At the G0W0@ωB97X-D3(BJ)//ωB97X-D3(BJ) level, gaseous GaMe(OtBu) (name: (tert-butoxo)(methyl)gallium) (remark: not checked against measurements) shows a binding energy of occupied level 7 counted down from the HOMO, degenerate levels counted once of 13.1 eV, a binding energy of occupied level 8 counted down from the HOMO, degenerate levels counted once of 13.5 eV, a binding energy of occupied level 9 counted down from the HOMO, degenerate levels counted once of 14.1 eV, a binding energy of occupied level 10 counted down from the HOMO, degenerate levels counted once of 15.3 eV, a binding energy of occupied level 11 counted down from the HOMO, degenerate levels counted once of 15.8 eV and a binding energy of occupied level 12 counted down from the HOMO, degenerate levels counted once of 18.2 eV.

At the r²SCAN level, the recoil ejection of GeO from the surface of bare p(2×2) buckled-dimer (100) surface of germanium modified by adding 18.8 oxygen atoms per square nanometer (GeO kicked as a unit along the outward surface normal, shared ligands included, bound by 3 Ge-O and 1 O-Ge bonds, Ge 1.11 Å below the topmost atom, 1.28 nm² supercell, T = 0 K) shows a mean length of its Ge-O bonds to the surface before the kick of 1.78 Å, an initial length of the O–Ge bond to the surface of 1.83 Å, a d(Ge-O) within the group, prior to the kick of 1.74 Å, a total QTAIM charge of the group prior to recoil of 1.13 e and a mean Bader charge on the bonded O neighbors before the kick of -1.17 e.

At the r2SCAN on r2SCAN+rVV10 geometries level, one H2O molecule in As$_2$Se$_3$ with an amorphous structure (energetically preferred site in one glass model, centered 1.5 Å from the nearest atom of the unperturbed network, closest approach H–Se at 2.37 Å) (remark: not checked against measurements; a learned potential made the glass) shows an incorporation energy E$_{inc}$ (free-gas reference, negative means bound) of -0.32 eV.

According to HSE06-D3(BJ)//r2SCAN+rVV10 with a CCSD(T) cluster correction, the etch step (*Si)(*SiH)2Si(OCH3) + HF(g) → (*Si)(*SiH)SiF(OCH3) + *SiH2 (HF breaking the Si-Si chain bond) on Si(110) with a monolayer of H (one on each outermost Si atom) (1.25 nm² slab model) (remark: not checked against measurements) has a ΔE$_{ads}$ prior to reaction (< 0 when bound) of -0.28 eV and an energy of reaction (infinitely separated reactants to product) of -0.21 eV.

At the r2SCAN+rVV10 level, the reaction La-O + HBr → La-Br + H-O of one molecule with one La-O bond in amorphous La2O3 (at one 2.53 Å bond picked for a low transition state, with the attacked La bonded to 6 O, and the leaving O to 4 La at angles of 98°, 106° and 139° to the bond, in the product) (remark: a learned potential made the glass; other bonds change too; the molecule falls apart with no barrier; the attacked bond doesn't fully break) shows an internuclear distance r between the attacked lanthanum and the leaving oxygen of 2.48 Å, an interatomic distance from the attacked La center to the Br of the reacting molecule of 3.20 Å, an internuclear distance r from the transferred H to the Br of the attacking molecule of 2.54 Å and a distance of the transferred hydrogen atom from the leaving oxygen atom of 0.98 Å.

According to DD-PBE0 on HSE06 geometries, an aluminum–aluminum defect pair (Al$_\text{Y}$–Al$_\text{Y}$) in cubic Y$_2$O$_3$ (charge -1, spin 1/2, on the Y site with 6 O at a mean 2.28 Å and the Y site with 6 O at a mean 2.28 Å, about C1 symmetry, nucleus: Y with 6 O at 2.24 to 2.39 Å, 3.83 Å from the atom with the most spin) (remark: hardly checked against measurements for such a metal; the orbital term is left out, and may be large; the isotropic part lacks core polarization) has an isotropic HFCC of ⁸⁹Y of -19.9 MHz and an anisotropic ⁸⁹Y hyperfine parameter b (A∥ = a + 2b) of -2.40 MHz.

At the ωB97M-V/SMD//B3LYP-D4 with 12 explicit outer waters and a learned potential's vibrations level, the aqueous conversion of [Zn(C3H4N2)2(OH)(H2O)]⁺ (tetrahedral, singlet, ligand bound by 2 ring N, protonated at ring N ×2) to [Zn(C3H4N2)2(OH)(H2O)2]⁺ (trigonal bipyramidal, singlet, ligand bound by 2 ring N, protonated at ring N ×2) (balanced by liquid water; ligand, in any protonation state: imidazole) (remark: not checked against measurements; unsure by about 10 kJ/mol) shows a standard Gibbs free energy change at 25 °C of 26.0 kJ mol⁻¹.

At the PBEsol on r2SCAN geometries level, the recoil ejection of HfF from the surface of fluorinated monoclinic HfO$_2$(-111) surface with 18.3 F atoms per nm² (kick 25° from the outward normal at a random open azimuth to the group HfF as a whole, which has 3 Hf-O and 4 Hf-F bonds to the surface and whose Hf lies 1.78 Å below the highest atom, 1.31 nm² cell at 0 K) (remark: not checked against measurements) shows a single-point removal energy of neutral HfF with no geometry optimization of 19.78 eV.

According to r2SCAN on HSE06 geometries, a magnesium–carbon defect pair (Mg$_\text{Si}$–C$_\text{i}$) in 4H-SiC (polytype 4H, quasicubic (k) Si lattice site, defect charge -1, total spin 1/2, point group ≈ Cs) has a total carbon spin population of 0.76 electrons, a total magnesium spin population of 0.00 electrons and a total silicon spin population of 0.24 electrons.

At the G0W0 from r2SCAN + r2SCAN relaxation energies level, a substitutional platinum impurity at the silicon site (Pt$_\text{Si}$) in ZrSiO$_4$ (I4$_1$/amd) (remark: spin-orbit coupling matters here, and is left out; less sure for a partly filled d or f shell; the host's gap may be too narrow; not converged with the cell's size; not checked against measurements) shows a transition level ε(2+/1+) measured from the VBM of 0.80 eV, a transition level ε(1+/0) measured from the VBM of 1.97 eV, a transition level ε(0/1-) measured from the VBM of 3.30 eV and a transition level ε(1-/2-) measured from the VBM of 4.28 eV.

At the HSE06 level, an iron–lithium defect pair (Fe$_\text{Ga}$–Li$_\text{Ga}$) in monoclinic Ga$_2$O$_3$ (charge -1, spin 2, on the Ga site with 4 O at a mean 1.84 Å and the Ga site with 6 O at a mean 2.00 Å, about C1 symmetry, nucleus: Ga with 6 O at 1.93 to 2.07 Å, 3.03 Å from the atom with the most spin) (remark: the isotropic part lacks core polarization) shows a Fermi contact term for ⁶⁹Ga of 14.3 MHz and a dipolar hyperfine coupling T(⁶⁹Ga) (A∥ = A$_{iso}$ + 2T) of 1.38 MHz.

According to PBEsol on r2SCAN+rVV10 geometries, a shorted capacitor of polar (Pca21) ZrO2 (001) between Mo(110) electrodes (8 cation planes thick, bcc Mo strained to fit the film, abrupt single-domain model, polarization counted from cubic fluorite, with 1/2 O added for each outermost cation at its top interface) (remark: not checked against measurements; such voltages were far off in lab checks, mostly with the wrong sign) has a built-in voltage (Φ$_{Bn}$,top − Φ$_{Bn}$,bottom)/q at D = 0 of -0.10 V.

According to PBEsol ΔSCF on r2SCAN+rVV10 geometries, a C atom (bonded to N and 3 C; one of 2 alike) of intact adsorbed SiH2(NHtBu)2 on clean MgO(100) (at a coverage of 0.71/nm²) (remark: not checked against measurements) has a core-level C 1s binding-energy shift (relative to C bonded to N and 3 C in gaseous SiH2(NHtBu)2) of -0.85 eV.

At the PBEsol ΔSCF on r2SCAN+rVV10 geometries level, a C atom (bonded to 3 H and C) of intact adsorbed Pt(MeCp)Me3 on amorphous Al2O3 with 7.2 F per nm² (coverage 0.90 per nm²) (remark: its lab check passed, but had no case like this; one small patch, and a learned potential made the glass; the surface is metastable, as it has a lower form) shows a BE(C 1s) relative to E$_{vac}$ of the surface prior to adsorption (single-line experimental calibration) of 290.91 eV.

At the HSE06 on r2SCAN geometries level, the 108 O atoms in amorphous In-Ga-O with In:Ga = 1:2 (pristine, quenched model 4) (remark: such values missed their lab check; a learned potential made the glass) shows an all-site mean magnitude of C_Q (e²qQ/h) for ¹⁷O of 4.68 MHz, an average absolute ¹⁷O NQCC (C_Q) across the 79 sites bonded to 3 metal cations of 5.35 MHz and an average absolute ¹⁷O NQCC (C_Q) across the 27 sites bonded to 4 metal cations of 2.61 MHz.

According to r2SCAN+rVV10, the band of the Si-O stretch of OH bonded to Si (the lower in wavenumber of 2 such; one mode per cell) at the reacting site before the step O-H* + O-Hf(C5H5)(NMe2)2* → (O)2Hf(C5H5)(NMe2)* + HNMe2 (earlier: HfCp(NMe2)3 binds at O-H and loses NMe2 as HNMe2) on a-SiO$_2$ surface at a coverage of 4.1 OH/nm² (A$_{cell}$ = 1.5 nm²) (remark: such values missed their lab check in r2SCAN+rVV10; one small patch, and a learned potential made the glass) has a band position (harmonic approximation) of 925 cm⁻¹ and a harmonic vibrational frequency upon H-to-D isotopic substitution of 923 cm⁻¹.